SevenNet-l3i5 (machine-learned potential) gives orthorhombic TiIrGe (space group Pnma, No. 62) an enthalpy of formation of -0.74 eV atom⁻¹. r²SCAN predicts that hexagonal LaPdSi (space group P6₃/mmc, No. 194) has a cell parameter a of 4.239 angstrom and a c-axis lattice parameter of 8.699 angstrom. vdW-DF3-opt2 gives a (100)-oriented surface of tetragonal germanium(II) telluride (GeTe) (space group P4/m, No. 83) (film 11.1 angstroms in thickness) a specific surface energy of 0.19 J m-2. SOGGA11 gives S_P (site 2 of 3) in monoclinic GaAlNP (space group Cm, No. 8) (1 of 9 replaced) a calculated largest spacing between adjacent energy levels near the Fermi level of 0.237 eV and a calculated E_gap (HOMO-LUMO) of 0.000 eV. PBEsol+DMFT predicts that Mn_Fe in Fe₂AlB₂ MAB phase (1 of 10 replaced) has a maximum long-time d-shell magnetic moment in the paramagnetic phase of 0.687 Bohr magnetons and an instantaneous d-shell moment (maximum over sites) of 1.946 Bohr magnetons. r²SCAN gives a (11-20)-oriented surface of rhombohedral KSmS₂ (space group R-3m, No. 166) (film 4.1 angstroms in thickness) a highest spin magnetic moment among all atomic sites of 5.004 Bohr magnetons. N12 gives neutral Pd_Cu in tetragonal NbPd₆Cu (space group P4/mmm, No. 123) (pure-element reservoirs, 32-atom supercell) (remark: doubtful: it includes the strain energy of another functional's geometry) an energy of formation of 0.22 eV. BEEF-vdW gives tetragonal lead oxymolybdate (Pb₂MoO₅) (space group I4mm, No. 107) a median optical transition energy of 5.862 eV. r²SCAN+D3(BJ)+SOC predicts that In_Zn (6-fold site) in rhombohedral Nb₆Zn₇ (space group R-3m, No. 166) (1 of 28 replaced) (remark: doubtful: it includes the strain energy of another functional's geometry) has a substitution energy of 0.29 eV. GGA-PBEsol predicts that a (100)-oriented surface of monoclinic SnTaO₃ (space group C2, No. 5) (film 5.2 angstroms in thickness) has a specific surface energy of 0.65 J m-2. HISS predicts that the (100) surface of SrO2 (space group Immm) (10.5 Å film) has an ionization potential (IP) of 4.77 eV. GGA-PBEsol predicts that orthorhombic K₈Au₂TeCl₅ (space group Fmm2, No. 42) (close dopant pair) has a calculated largest spacing between adjacent energy levels near the Fermi level of 1.489 eV and a calculated E_gap (HOMO-LUMO) of 1.489 eV. GGA-PBEsol gives a (10-10)-oriented surface of hexagonal Mg₃PtPd₂Ga₃ (space group P-62m, No. 189) (film 6.0 angstroms in thickness) a specific surface energy of 1.29 J m-2. HSE12 gives L12 PuAl₃ (remark: not the ground state) a density of states N(E) averaged over approximately E_F ± 0.4 eV of 0.698 states/eV per atom, a DOS spin polarization near E_F of 59.53 % and a highest spin magnetic moment among all atomic sites of 4.780 Bohr magnetons. r²SCAN+D3(BJ) predicts that Sr substituting for Ca in Ca2YPt9 (space group C2/m) (1 in 6) (remark: doubtful: it includes the strain energy of another functional's geometry) has a substitution energy of 0.39 eV. rVV10 predicts that Be_Sn in 1T-stannic selenide (space group P-3m1, No. 164) (1 of 9 replaced) has a substitution energy of 1.58 eV. r²SCAN gives the (110) surface of Ta2VW3 (space group P4/mmm) (6.7 Å film) a work function φ of 4.86 eV. AM05 predicts that Zn substituting for Ga in Mg4RhGa (space group I4/mcm) (1 in 4) has a density of states N(E) averaged over approximately E_F ± 0.4 eV of 0.387 states/eV per atom. HSE06 predicts that Li4Ti4Pt4AlGa3 (space group I4mm) (remark: doubtful: it includes the strain energy of another functional's geometry) has a LiTiPtGa–LiTiPtAl mixing energy (P4/nmm endmembers as reference) of 0.819 meV/atom. PET-MAD-S 1.6 (machine-learned potential) gives Br_Se (6-fold site) in rhombohedral As₈Se₃ (space group R-3m, No. 166) (1 of 12 replaced) (remark: doubtful: it includes the strain energy of another functional's geometry) a substitution energy of 0.03 eV. r²SCAN-L gives Ir_Pt (4-fold site) in tetragonal Ca₂Pt₃PdAl₄ (space group P-4m2, No. 115) (1 of 12 replaced) (remark: doubtful: it includes the strain energy of another functional's geometry) a substitution energy of 0.41 eV. r²SCAN predicts that neutral V_Nb (next to 3 Al, 12 Fe and 1 Ta) in trigonal TaNb₂Fe₈Al (space group P3m1, No. 156) (periodic cell with 36 atoms) has a density of states N(E) averaged over approximately E_F ± 0.4 eV of 0.826 states/eV per atom, a DOS spin polarization near E_F of 2.42 %, a total magnetization of the cell of 47.99 Bohr magnetons and a highest spin magnetic moment among all atomic sites of 2.546 Bohr magnetons. SG4 gives the (10-10) surface of LaIrSn (space group P-62m) (12.9 Å film) (remark: doubtful: it includes the strain energy of another functional's geometry) a specific surface energy of 1.30 J m-2. SCAN+rVV10 gives tetragonal Cu₈P (space group I4/mmm, No. 139) a calculated band gap of 0.00 eV. HSE06 gives a two-dimensional crystal of monoclinic SrPb₂O₂Cl₂ (space group C2/m, No. 12) (2-layer) an electron affinity of 2.95 eV. SevenNet-0 (machine-learned potential) predicts that the (100) surface of NpCuPO (space group P4/nmm) (7.4 Å film) has a specific surface energy of 1.08 J m-2. HSE12 gives neutral V_Zr (next to 1 S, 4 Se and 1 Te) in a sheet of Zr₃S₂Se₃Te (periodic cell with 27 atoms) a calculated largest spacing between adjacent energy levels near the Fermi level of 1.835 eV and a calculated E_gap (HOMO-LUMO) of 1.835 eV. GGA-PBEsol predicts that a slab cut parallel to the (110) plane of HfPtNiIn (approx. thickness 9 Å, Sn instead of the outermost In) has a work function φ of 4.32 eV. GGA-PBEsol predicts that neutral V_Pt (next to 6 Pt, 1 Sc and 7 Y) in monoclinic Y₅ScPt₆ (space group C2/m, No. 12) (periodic cell with 24 atoms) has a density of states N(E) averaged over approximately E_F ± 0.4 eV of 0.607 states/eV per atom. r²SCAN predicts that neutral Sn_S (next to 4 Ge and 2 Sn) in monoclinic SnGe₂STe₂ (space group Pm, No. 6) (periodic cell with 24 atoms) has an average outward movement of the atoms coordinating the defect site of -0.005 angstrom and a max. displacement of host atoms of 0.286 angstrom. r²SCAN gives a (010)-oriented surface of monoclinic trivanadium tetrasulfide (V₃S₄) (space group C2/m, No. 12) (film 6.4 angstroms in thickness) (remark: not the ground state) a highest spin magnetic moment among all atomic sites of 2.335 Bohr magnetons. GGA-PBEsol predicts that neutral V_Ag (next to 2 Ag, 4 Cu, 2 Ni and 4 Sn) in monoclinic Ag₂Cu₃NiSn₂ (space group Pm, No. 6) (periodic cell with 32 atoms) has a density of states N(E) averaged over approximately E_F ± 0.4 eV of 0.390 states/eV per atom.